DFT results

We ran harmonic transition-state theory on rev-vdW-DF2 on Mo((CH3)3CN)2Cl2* -> Mo(CH3C(CH2)(CH3)N)((CH3)3CN)Cl2* + H* on Mo(110) with 14.3×10¹⁴ Zn cm⁻² preadsorbed (in-plane cell area 1.75 nm²) (remark: this method missed its lab check on clean surfaces' barriers; may be too fast, as any rise to the separated fragments isn't counted) and found that its reactive sticking coefficient at 300 °C (log10) is -8.5. When the reaction Ru(Me-amd)2(CO)2* → Ru(Me-amd)(CO)2* + Me-amd* on Ru(0001) precovered with 12.6 Si per nm² (1.59 nm² cell, Me-amd: N,N'-dimethylacetamidinate) is calculated with harmonic transition-state theory on optB88-vdW//rev-vdW-DF2 (remark: the same calculation in rev-vdW-DF2 missed its lab check on clean surfaces' barriers; the layer has a lower arrangement that the search missed; the surface itself rearranges; the search may have missed a lower arrangement of the layer; the path may rise further; only an estimate, as no saddle converged; may be too fast, as any rise to the separated fragments isn't counted), the reactive sticking coefficient at 300 °C (log10) is 0.0. We ran harmonic transition-state theory on r2SCAN+rVV10//rev-vdW-DF2 on HCHO(ads) → CH2(ads) + O(ads) on Me-amd-precovered (2.5 nm⁻²) Ir(111) (1.61 nm² cell, Me-amd: N,N'-dimethylacetamidinate) (remark: the same calculation in rev-vdW-DF2 missed its lab check on clean surfaces' barriers; any barrier to entering the layer is left out) and found that its common logarithm of the reaction probability per surface collision from the gas phase at 300 °C, layer blocking not included is -2.6. We ran harmonic transition-state theory on rev-vdW-DF2 on the reaction N2H4* → NH2NH* + H* on Rh(211) precovered with 2.8 CH2CHCH2 per nm² (1.07 nm² cell) (remark: this method missed its lab check on clean surfaces' barriers; any barrier to entering the layer is left out) and found that its common logarithm of the reaction probability per surface collision from the gas phase at 300 °C, layer blocking not included is 0.0.